Calculated properties

| Crystal | Symmetry | Case | Functional | Remark | Result |
|---|---|---|---|---|---|
| BaAg2AlSe4 | I222 | (100) surface, 10.4 Å film | PBEsol+D3(BJ) | doubtful: a label or description may not fit the structure that was computed | density of states within about 0.2 eV of the Fermi level 0.442 states/eV per atom |
| lanthanum nickel manganese germanide (La2Ni3MnGe4) | P-4m2, #115 | Al_Ge (site 1 of 3), 1/16 substitution | PBEsol | - | density of states within about 0.4 eV of the Fermi level 0.634 states/eV per atom; spin polarisation near the Fermi level 4.41 %; net spin moment of the cell 10.59 μB; largest spin moment on one atom 2.841 μB |
| intermetallic ZrCo2Ni4 | I4/mmm, #139 | - | r2SCAN | - | density of states within about 0.2 eV of the Fermi level 0.859 states/eV per atom; spin polarisation near the Fermi level -54.86 %; largest spin moment on one atom 1.866 μB |
| lithium barium bismuth antimonide (Li4BaBiSb) | P2/m, #10 | - | PET-OMAD-S+D3(BJ) (machine-learned potential) | - | transverse speed of sound in a polycrystal 2.139 km/s; elastic Debye temperature 247.4 K |
| hafnium zirconium tantalum silicide (HfZrTa2Si2) | I4mm, #107 | (1 0 0)-oriented surface, t_film = 9.5 Å | r2SCAN | - | mean distance to the nearest neighbour 2.705 Å; distance between the film's outermost nuclei 7.841 Å; shortest distance between two atoms 2.666 Å |
| Al4P3As | Pmm2 | Ga substituting for Al (next to 4 P), 1 in 16 | r2SCAN | - | lattice constant a 3.907 Å; lattice constant b 7.816 Å; lattice constant c 5.525 Å; mean distance from the doped site to its 4 nearest neighbours 2.380 Å; change in volume per atom -0.075 % |
| zirconium tantalum carbide (ZrTa2C3) | Immm, #71 | B_i^0, periodic cell with 30 atoms | r2SCAN | - | largest shift of a host atom 0.451 Å |
| ScSbSe2Te | Cm | - | HSE06+D3 | - | theoretical band gap 1.1 eV |
| In2AlAs3 | C2221 | (110) surface, 5.6 Å film | rMS-RPBEl | doubtful: the cells may differ in a second way, such as a distortion that only some of them made, so their differences needn't come from the stated change | electron affinity 3.7 eV |
| NbRh | P4/mmm | W substituting for Nb, 12.5% W | r2SCAN | - | density of states within about 0.4 eV of the Fermi level 0.736 states/eV per atom |
| ScZr2P | Cmcm | (010) surface, 10.4 Å film | r2SCAN | - | mean distance to the nearest neighbour 2.702 Å; distance between the film's outermost nuclei 9.170 Å; shortest distance between two atoms 2.679 Å |
| BaZn2Bi2 | I4/mmm | (100) surface, 5.0 Å film | r2SCAN | - | theoretical band gap 0.0 eV |
| zirconium vanadium carbide (ZrV3C4) | R-3m, #166 | (11-20)-oriented surface, t_film = 7.5 Å | PET-MAD-S 1.6 (machine-learned potential) | - | surface energy 3.2 J/m2 |
| Pd3Ag2Sn | P2/m | - | PBEsol | - | density of states within about 0.4 eV of the Fermi level 0.328 states/eV per atom; shear modulus (Hill average) 35.52 GPa; Young's modulus (Hill average) 98.88 GPa; Poisson's ratio (Hill average) 0.392; longitudinal speed of sound in a polycrystal 4.211 km/s; transverse speed of sound in a polycrystal 1.776 km/s |
| intermetallic YLu2Sc3Pd6 | Immm, #71 | - | HSE06 | - | density of states within about 0.4 eV of the Fermi level 0.501 states/eV per atom |
| manganese cobalt bismuth sulfide (Mn2CoBi3S6) | C2/m, #12 | - | optB86b-vdW | - | density of states within about 0.4 eV of the Fermi level 0.596 states/eV per atom; spin polarisation near the Fermi level -56.67 %; largest spin moment on one atom 2.042 μB |
| Ta4Ga2N | Pbam | (100) surface, 7.2 Å film | PBEsol | - | density of states within about 0.2 eV of the Fermi level 0.763 states/eV per atom |
| iron antimonide (Fe5Sb4) | Imm2, #44 | - | PBEsol+DMFT | - | largest lasting moment of a d shell in the paramagnet 2.063 μB; largest instantaneous moment of a d shell 2.453 μB |
| intermetallic Y3NbRu4 | P4/mmm, #123 | Ir_Ru (8-fold site), 1/16 substitution | PBEsol | - | density of states within about 0.4 eV of the Fermi level 0.522 states/eV per atom |
| platinum zinc silicide (Pt7ZnSi2) | I4/mmm, #139 | - | SG4 | - | density of states within about 0.4 eV of the Fermi level 0.423 states/eV per atom |
| Na3Sr2CaSb2Bi | Amm2 | neutral Na vacancy (site 2 of 2), 36-atom cell | LDA | - | theoretical widest gap near the Fermi level 0.622 eV; theoretical gap between filled and empty levels 0.000 eV |
| CsNaMgO2 | C2/c | (001) surface, 9.7 Å film | HSE06 | - | mean distance to the nearest neighbour 2.211 Å; distance between the film's outermost nuclei 8.952 Å; shortest distance between two atoms 1.853 Å |
| zirconium titanium boride (ZrTiB4) | P6/mmm, #191 | (11-20)-oriented surface, t_film = 9.3 Å | LDA | - | work function 4.5 eV |
| lutetium bismuth oxide (LuBiO3) | Pnma, #62 | (1 0 0)-oriented surface, t_film = 9.1 Å | r2SCAN+D3(BJ) | - | electron affinity 3.2 eV |